- Sr2CaYMg8Pt4 (Cm): DFT-r2SCAN average nearest-neighbor distance around Ca (CN = 13) 3.394 angstrom, average nearest-neighbor distance around Y (CN = 13) 3.373 angstrom